C6H2B2Cl2O4 in P-1, at 4 GPa; TASK (remark: doubtful); hole mass (harmonic mean over directions) 1.345 m_e
Mg₂YSbO₆ in #146; DFT-PBEsol (remark: doubtful); hole mass (harmonic mean over directions) 3.292 m_e
Sc₂Ge₂O₅ in #164; DFT-r2SCAN (remark: doubtful); hole mass (harmonic mean over directions) 1.070 m_e
PbNiC₂O₆ in #166, at 7.5 GPa; DFT-PBEsol; hole mass (harmonic mean over directions) 2.901 m_e; largest spin moment on one atom 1.581 μB